Compound & Case & Theory & Remark & Log10 of the reverse rate constant in s⁻¹ (250 °C) & Log10 of the reaction probability per collision (250 °C) \\
\hline
hydroxylated hexagonal La2O3(0001), with 10.0 OH per nm² & reaction O-H* + HfCl4 → O-HfCl3* + HCl, 1.20 nm² cell, gas at 10 Pa & transition-state theory on optB88-vdW//r²SCAN+rVV10 & r2SCAN+rVV10 missed its lab check on sticking probabilities; a higher saddle may lie on the way; other bonds change too; the saddle may be that of another motion; the slab has a lower form; the surface has many forms, and lower ones may exist; with estimated vibrations & 10.8 & 0.0 \\